According to r2SCAN, trigonal TiV2N3 (space group P-3m1, No. 164) has a G of 187 GPa and an E-modulus of 456 GPa.